First-principles data

Formula	Space group	Method	Remark	Energy of mixing ΔE_mix (reference states: Ga₃SbAs₂ and Al₃SbAs₂, both in space group P3m1) [meV atom⁻¹]
trigonal Ga₂AlSbAs₂	P3m1, #156	GGA-PBEsol	doubtful: the cell and its end members may not have kept one structure	-3.576